{"formula": "F–Si–CH2–Si–Cl dimer under −2% strain", "xc": "VASP (PBE, half hole)", "Si 2p CLS (right atom) [eV]": 1.11}